Computed values

1. insertion TaCl5(g) + SiCl2(g) → Ta(SiCl3)Cl4(g): ωB97X-D3(BJ) Hirshfeld charge on the Ta in the product 0.47 e, Hirshfeld charge on the Si in the product 0.20 e
2. insertion TaBr5(g) + SiH2(g) → Ta(SiH2Br)Br4(g): ωB97X-D3(BJ) (remark: the bond is only partly broken in the product) Hirshfeld charge on the Ta in the product 0.36 e, Hirshfeld charge on the Si in the product 0.17 e
3. insertion TaF5(g) + SiF2(g) → Ta(SiF3)F4(g): ωB97X-D3(BJ) Hirshfeld charge on the Ta in the product 0.88 e, Hirshfeld charge on the Si in the product 0.45 e
4. gas-phase addition Ta((CH3)3CN)(N(CH3)2)3 + HI → Ta((CH3)3CNH)(N(CH3)2)3I: ωB97X-D3(BJ) Hirshfeld charge on the Ta in the product 0.68 e